Calculated properties

formula; space group; system; theory; E_f [eV]
Tb₂MgIr₂; C2/c; point defect V_Tb (q = 0), at the Tb-rich extreme; r2SCAN meta-GGA; 3.8
Na₂SnSe₃; P2₁/c; point defect V_Se (q = 0), at the Se-rich extreme; r2SCAN meta-GGA; 1.1
Ga₂GeTe; I4̄2d; point defect V_Te (q = 0), at the Te-rich extreme; r2SCAN meta-GGA; 3.3
pseudobrookite cobalt dititanate; -; point defect V_O (q = 0), at the O-rich extreme; r2SCAN+U; 5.7
Ca₄Ag₃Sn; R3̄m; point defect V_Ca (q = 0), at the Ca-rich extreme; r2SCAN meta-GGA; 1.6
Ag2Ga2Te3S; C2; neutral Te vacancy, Te-rich; r2SCAN+rVV10; 2.2
Zr₄PtCu; I422; point defect V_Cu (q = 0), at the Cu-rich extreme; r2SCAN meta-GGA; 1.3
Ta3AlC2; P63/mmc; neutral Al vacancy, Al-rich; r2SCAN meta-GGA; 3.2
Cu₄CdP₁₀; R3m; point defect V_Cu (q = 0), at the Cu-rich extreme; r2SCAN meta-GGA; 1.5
magnesium zirconium trioxide; R3̄; point defect V_Mg (q = 0), at the Mg-rich extreme; r2SCAN meta-GGA; 9.5
ScZr4N6; C2/m; neutral N vacancy, N-rich; r2SCAN meta-GGA; 3.8
Ga(NO2)(NO3)4; C2; neutral O vacancy, O-rich; r2SCAN+rVV10; 0.6
Hf₆N₅; C2/m; point defect V_N (q = 0), at the N-rich extreme; r2SCAN meta-GGA; 3.4
ordered Mg₀.₈Hg₀.₂S; R3m; point defect V_Mg (q = 0), at the Mg-rich extreme; r2SCAN meta-GGA; 5.3
BaPd2Zn2; Fddd; neutral Ba vacancy, Ba-rich; r2SCAN meta-GGA; 3.0
Ca₅Sb₂Te₂; C2/m; point defect V_Te (q = 0), at the Te-rich extreme; r2SCAN+rVV10; 3.6
YAgPb; P6̄2m; point defect V_Y (q = 0), at the Y-rich extreme; r2SCAN meta-GGA; 2.6
Gd₃Pd₂In₃; P6̄2m; point defect V_In (q = 0), at the In-rich extreme; r2SCAN meta-GGA; 1.9
CeVN2; Pmmn; neutral N vacancy, N-rich; r2SCAN meta-GGA; 2.5
potassium pentachloronitrosylruthenate; Pnma; point defect V_Ru (q = 0), at the Ru-rich extreme; r2SCAN+rVV10; 5.4
Ca4N2S; Cmcm; neutral N vacancy, N-rich; r2SCAN meta-GGA; 2.8
stannite CuZn₂InSe₄; -; point defect V_Se (q = 0), at the Se-rich extreme; r2SCANh; 3.0
ScNbN₂; Pnma; point defect V_N (q = 0), at the N-rich extreme; r2SCAN meta-GGA; 3.1
rosiaite-type calcium metaantimonate; -; point defect V_Ca (q = 0), at the Ca-rich extreme; r2SCAN meta-GGA; 13.1